Simulation summary

Hg3S2Se [#160] by DFT-PBEsol (remark: without LO-TO splitting) → highest zone-center phonon 275 cm-1
Ca2NSbSr [#123] by PET-MAD-S 1.6+D3(BJ) (machine-learned potential) (remark: without LO-TO splitting) → highest zone-center phonon 324 cm-1
Zr2ZnGa [P4/mmm] by MACE-MPA-0 (machine-learned potential) (remark: without LO-TO splitting) → highest zone-center phonon 186 cm-1
Nb4Pd [Fmmm] by DFT-r2SCAN (remark: without LO-TO splitting) → highest zone-center phonon 206 cm-1
Al2As2In2PSb [#6] by DFT-r2SCAN (remark: without LO-TO splitting) → highest zone-center phonon 383 cm-1
epsilon-Cu3Sn [#59], +1.5% shear strain between [010] and [100] by DFT-PBEsol (remark: without LO-TO splitting) → highest zone-center phonon 225 cm-1
Al3CN2Ti6 [#12], on the lattice of Hf6Al3CN2 by DFT-r2SCAN (remark: without LO-TO splitting) → highest zone-center phonon 572 cm-1
L10 FeNi, +1.2% shear strain between [001] and [100] by DFT-HSE06 (remark: doubtful: it relaxed to a cell whose proportions differ from the given one's by over 8%; without LO-TO splitting) → highest zone-center phonon 257 cm-1